DFT results

compound  space group  case  theory  remark  calculated band gap [eV]  experiment
Ag2Al2TeS3  C2, no. 5  -  HSEsol  -  2.55  -
Ga8As7P  F-43m, no. 216  -  an optimally tuned hybrid with spin-orbit coupling  -  1.46  -
BeAlAsTe  Pca21, no. 29  -  HSE06  -  2.53  -
NiRuPt4  P3m1, no. 156  -  r2SCAN  -  0.00  -
M-type gadolinium tantalate  C2/c, no. 15  -  r2SCAN  -  4.59  -
In4S3  Pnnm, no. 58  -  HSE06  -  1.02  -
TaRh3Al2  P4/mmm, no. 123  -  r2SCAN  -  0.00  -
Cs2RbLuH6  Amm2, no. 38  -  HSE06  -  3.21  -
NaSr3GaSbAsTe2  P21/c, no. 14  -  HSE06  -  1.68  -
Zr6Pb4C3  R-3m, no. 166  -  r2SCAN  -  0.00  -
magnesium silicide  Fm-3m, no. 225  start: r²SCAN  GW (G0W0@r2SCAN)  -  0.77  band gap = 0.77 eV (cubic)
Mg12Hg3SnTe16  P-4m2  no spin  HSEsol  -  0.44  -
Ga2Ge2O7  P21/c, no. 14  -  HSE06  -  4.19  -
Sr8Fe7WO24  Pm-3m, no. 221  -  r2SCAN+U  -  0.00  -
GdZr6WO16  I422, no. 97  -  HSEsol  -  2.32  -
ScAlO3  R3c  -  HSE06  -  6.65  -
Mg2IrCu3  P63/mmc, no. 194  -  r2SCAN  -  0.00  -
Cs3TeSe  P-6  -  r2SCAN+rVV10  -  1.34  -
tetragonal barium cyanamide  -  -  r2SCAN  -  3.05  -
CsNdTeSe  R3m, no. 160  -  HSE06  4f levels left out  2.06  -
KIr2PtGa4  P4/mmm, no. 123  -  r2SCAN  -  0.00  -
SrAlTaO5  C2/c  -  HSE06  -  5.56  -
Cs3In2AlTe6  I4/mcm, no. 140  -  DD-r2SCANH with spin-orbit coupling  -  2.26  -
MgCdTe2  I-42d, no. 122  -  evGW0  -  3.07  -
MgPH  P21/m, no. 11  -  HSE06  -  2.73  -
Mg3Be8Al6Ge2N16  P-3m1, no. 164  -  HSE06  -  3.31  -
Na2HgSiS4  I-4, no. 82  -  HSE06  -  3.20  -
GeSb(PO4)3  R-3, no. 148  -  r2SCAN  -  4.23  -
K2Au3Si4O8  Pmmm, no. 47  -  r2SCAN  -  0.00  -
CsMgBi  P4/nmm, no. 129  -  G0W0 with spin-orbit coupling  -  0.90  -
PbZn26Te27  F-43m, no. 216  -  r2SCAN+rVV10  -  0.98  -
LiAl3  I4/mmm, no. 139  -  r2SCAN  -  0.00  -